DFT results

- CoCu2 in #139, (001) surface, 5.5 Å thick film: r²SCAN average DOS within approximately ±0.2 eV of the Fermi level 0.686 states/eV per atom, spin polarization near E_F -54.77 %, max. atomic spin moment m_s 1.855 μB
- YCu2Si2, (100) film, about 8 Å thick: LDA average DOS within approximately ±0.2 eV of the Fermi level 0.450 states/eV per atom
- Ti5Ir6Zn in #71, (001) surface, 12.3 Å thick film: LDA average DOS within approximately ±0.2 eV of the Fermi level 0.825 states/eV per atom
- Ti3MoC4 in I4/mmm, (100) surface, 10.7 Å film: r²SCAN average DOS within approximately ±0.2 eV of the Fermi level 0.286 states/eV per atom